Simulation summary

Compound  Symmetry  System  Functional  Cell volume per atom [Å^3/atom]
ordered RhIn₀.₂Al₀.₈  #123  -  PET-OMAD-S (machine-learned potential)  13.7
HfRhGa  P-62m  -  MACE-MPA-0 (machine-learned potential)  16.7
K₃Ag₃SbAs  #160  at 3 GPa  HSE  27.3
OsCl4  Cmmm  -1% biaxial strain in the (001) plane  PET-OMat-S+D3(BJ) (machine-learned potential)  23.0
ordered Cd₀.₂₅Hg₀.₇₅S  #25  -  GGA-PBEsol  25.3
KBaBi  #216  -  CAM-B3LYP  49.1
Sc₃InAl₂N₆  #38  -  r²SCAN  10.7
Ga₃In₄As₄Sb₃  #160  at 2 GPa  PET-OMat-S+D3(BJ) (machine-learned potential)  27.7